* crystal of Cu2O with potassium doping of 10^20.2 per cm³, thermally annealed at 400 °C following 950 °C growth at anion share 1 under hydrogen at 10^−1 bar: r²SCAN (remark: hydrogen from H2 or its compound with the anion, whichever gives it the lower chemical potential) acceptor level 0.145 eV